First-principles data

We ran r2SCAN+D3(BJ)-ATM on a neutral Mg-on-La antisite defect (Mg_{La}) in Cu₂LaMg₆ (P4/mmm, no. 123) (72-atom cell) and found that its average DOS within approximately ±0.4 eV of the Fermi level is 0.486 states/eV per atom.

When Ga on the In site (Ga_{In}) (4-fold site) in In₄MnCaS₈ (R3m, no. 160) (1 in 8) is calculated with SevenNet-l3i5 (machine-learned potential) (remark: not the ground state), the substitution energy E_sub is 0.30 eV.

We ran r2SCAN+D3(BJ)-ATM on In₃Ag₇(100) surface (C2/m, no. 12) (7.3 Å film) and found that its surface formation energy is 1.03 J/m^2.

We ran r2SCAN on a neutral missing Rh atom (v_{Rh}) in AgPd₂RhMg₄ (R3̄m, no. 166) (32-atom cell, from the pure elements) and found that its formation energy is 0.99 eV.

We ran PBEsol on a neutral missing Pt atom (v_{Pt}) in Pt₂CaO₄ (P4₂/mmc, no. 131) (28-atom cell, from the pure elements) and found that its formation energy is 3.54 eV.

When FeMoTa₂(110) surface (Fm3̄m, no. 225) (8.8 Å film) is calculated with r2SCAN, the surface formation energy is 2.97 J/m^2.

We ran PET-OMat-S (machine-learned potential) on Bi on the Hg site (Bi_{Hg}) in Zn₂HgSe₃ (Cc, no. 9) (1 in 6) and found that its substitution energy E_sub is 0.69 eV.

We ran PBEsol on TcP₃(010) surface (Pnma, no. 62) (4.6 Å film) and found that its surface formation energy is 1.72 J/m^2.